ωB97X-D3(BJ) gives the reactant complex (RC) for the addition reaction WO2Cl2 + H2O → WO(OH)2Cl2 in the gas phase (S = 0) a H–O separation for the bond that undergoes scission in the reaction of 0.97 Å, a Mayer bond index of the H-O bond that the reaction cleaves of 0.96, a d(W–O) for the bond formed by the reaction of 2.39 Å, a Mayer bond order of the W–O bond formed in the reaction of 0.25, a d(H–O) for the bond formed by the reaction of 3.57 Å and a Mayer bond order of the H–O bond formed in the reaction of 0.00.
ωB97X-D3(BJ) gives the transition state of the gas-phase reaction MoCp2 + HOSiH2OSiH2OH → MoH(OSiH2OSiH2OH)Cp2 (triplet path; second reactant: a molecular model of a pair of neighbouring silanols; surface modeled: silica) a length of the H-O bond being cleaved of 1.62 Å, an order of the breaking hydrogen-oxygen bond from Mayer analysis of 0.12, a length of the forming Mo–H bond of 1.70 Å, a Mayer bond order between the bond-forming Mo and H atoms of 0.68, a length of the forming Mo–O bond of 2.93 Å and a Mayer bond order between the bond-forming Mo and O atoms of 0.15.